Calculated properties

crystal	space group	case	theory	energy of defect formation with the Fermi level at the gap centre [eV]
Ag₃AuSe₂	I4₁32	v_Ag defect, in the growth regime where the defect forms most readily	r2SCAN with HSE06 band edges	0.19